First-principles data

According to r²SCAN, a vacancy of Hf in monoclinic HfO2 [P21/c] (charge -4, atom: Hf with 7 O at 1.93 to 2.41 Å, 3.1 Å from the defect) has a ground-state Bader charge of Hf of 2.61 e and a Hf Bader charge variation ΔQ with respect to the perfect lattice of -0.04 e.